First-principles data

- Cl at the coincidence interface of Cu(111) with Ti(0001), one solute atom per 0.66 nm², matched at 4:3 surface cells, rotated by 30°, Ti strained by -0.6% and -0.6%: PBEsol (remark: the same calculation in r2SCAN missed its lab check; an idealized interface, with no sites tried inside the Ti; a lower, rearranged form isn't counted; the conductor would break within itself first) Rice-Wang change in cleavage work per impurity atom (negative when embrittling), impurity left on the Ti side of the cleaved interface -3.93 eV
- amorphous InGaZnO4 generated with a cooling rate of 3 K/ps, Ga atom (bonded to 4 O; 3.78 Å from the defect) at an O vacancy (charge +2; the missing O was bonded to 1 In and 2 Ga; nearest metals Ga at 2.2 Å, In at 2.5 Å, Ga at 2.7 Å, Ga at 3.2 Å and In at 3.7 Å): r2SCAN (remark: such values missed their lab check; a learned potential made the glass; includes a lasting rearrangement of the glass) ⁷¹Ga QCC (C_Q) 6.2 MHz, asymmetry parameter of the nuclear quadrupole interaction 0.66
- amorphous In-Ga-Zn oxide (In:Ga:Zn = 10:1:1), In atom (bonded to 4 O and 1 H; to 6 O without the defect; 1.94 Å from the defect) at an O vacancy holding one H (charge +1; as H on metal; the missing O was bonded to 3 In; nearest metals In at 2.0 Å, In at 2.3 Å, In at 2.4 Å, In at 3.1 Å and In at 3.6 Å): LAK on r2SCAN geometries (remark: such values missed their lab check, which had only other elements; a learned potential made the glass) ¹¹⁵In quadrupole coupling C_Q (eQV_zz/h) -217 MHz
- clean Cu(111) surface, reaction [C4H9S]* + HfCp(NMe2)3 → NMe2* + [C4H9S]Hf(C5H5)(NMe2)2* (HfCp(NMe2)3 = (cyclopentadienyl)tris(dimethylamido)hafnium) at a full inhibitor layer of diethyl sulfide (bound by Et2S → C4H9S* + ½ H2; 2.7 per nm²), less one molecule per cell,, 1.48 nm² cell, gas at 10 Pa: transition-state theory on rev-vdW-DF2//r2SCAN+rVV10 (remark: not checked against measurements; an unconfirmed saddle; the product can fall back, so it assumes a further step that takes 1 s; with estimated vibrations) log10 of the net rate per site in s⁻¹ at 150 °C, ignoring competing reactions -21.7, log10 of the net rate per site in s⁻¹ at 250 °C, ignoring competing reactions -20.5, log10 of the net rate per site in s⁻¹ at 350 °C, ignoring competing reactions -19.7